formula  system  functional  remark  result
AlCl₃I* → AlCl₃* + I* on θ-CuAl₂(101) (Al/Cu-terminated)  -  harmonic transition-state theory on rev-vdW-DF2  this method missed its lab check on barriers  log10 k_f(200 °C) in s⁻¹ 12.3; log10 k_f(300 °C) in s⁻¹ 12.3; log10 k_f(400 °C) in s⁻¹ 12.3; log10 of the reverse reaction rate per site in s⁻¹ at unit coverages and 300 °C 6.2
SiCH₃* → CH₃* + Si*, Al/Cu-terminated η2-CuAl(001), axes b < c < a  -  harmonic transition-state theory on r²SCAN+rVV10//rev-vdW-DF2  the same calculation in rev-vdW-DF2 missed its lab check on barriers  log10 k_f(200 °C) in s⁻¹ 3.9; log10 k_f(300 °C) in s⁻¹ 5.4; log10 k_f(400 °C) in s⁻¹ 6.4; log10 of the reverse reaction rate per site in s⁻¹ at unit coverages and 300 °C 4.1
SiH₂I₂(ads) → SiH₂I(ads) + I(ads) on Si-terminated CoSi₂(111), CH₂CHCH₂-precovered at 6.3 nm⁻²  periodic surface cell of 1.12 square nanometres  harmonic transition-state theory on rev-vdW-DF2  this method missed its lab check on clean surfaces' barriers; the surface itself rearranges; the search may have missed a lower arrangement of the layer; a lower path may have been missed; no saddle, and the path may rise further  log10 k_f(200 °C) in s⁻¹ -8.9; log10 k_f(300 °C) in s⁻¹ -4.9; log10 k_f(400 °C) in s⁻¹ -2.1; log₁₀ of the reaction probability per gas-surface collision at 300 °C, without blocking by the layer -18.1
reaction Al(CH3CH(CH2)CH3)2(dmap)* → Al(CH3CH(CH2)CH3)2* + dmap* on Al-terminated NiAl(100)  dmap: 1-dimethylamino-2-propoxide  harmonic transition-state theory on optB88-vdW//rev-vdW-DF2  the same calculation in rev-vdW-DF2 missed its lab check on barriers  log10 k_f(200 °C) in s⁻¹ 6.1; log10 k_f(300 °C) in s⁻¹ 7.5; log10 k_f(400 °C) in s⁻¹ 8.5; log10 of the reverse reaction rate per site in s⁻¹ at unit coverages and 300 °C 6.9; log10 γ at 300 °C, γ = reaction probability per gas-surface collision 0.0